DFT results

With DFT-PBE, we obtain for rutile palladium(II) fluoride a total magnetic moment per atom of 0.00 μB per atom.
With DFT-PBE, we obtain for UPt2 in Cmcm a total magnetic moment per atom of 0.00 μB per atom.
Calculations on SrPdAs in P63/mmc with DFT (r2SCAN) yield a total magnetic moment per atom of 0.00 μB per atom.
Calculations on CdGeO3 in R-3c with DFT (r2SCAN) yield a total magnetic moment per atom of 0.00 μB per atom.
With DFT-PBE, we obtain for rhombohedral AuIn₂ in R3̄m a total magnetic moment per atom of 0.00 μB per atom.
Calculations on cubic KB₃H₃ in Fm3̄m with DFT (r2SCAN) yield a total magnetic moment per atom of 0.00 μB per atom.
With r²SCAN+U, we obtain for CrVO5 in Cc a total magnetic moment per atom of 0.14 μB per atom.
With DFT-PBE, we obtain for tetragonal SrCuF₄ in I4/mcm a total magnetic moment per atom of 0.00 μB per atom.
Calculations on rhombohedral Cs₂Au₃Se₂Cl in R3̄m with DFT-PBE yield a total magnetic moment per atom of 0.00 μB per atom.
With r²SCANh, we obtain for tetragonal Tl₂AlCrF₆ in I4/mmm a total magnetic moment per atom of 0.00 μB per atom.
Calculations on orthorhombic KGe₂N₃ in Pbcn with DFT (r2SCAN) yield a total magnetic moment per atom of 0.00 μB per atom.
Calculations on Sc4FeCoSi4 in Cm with DFT (r2SCAN) yield a total magnetic moment per atom of 0.00 μB per atom.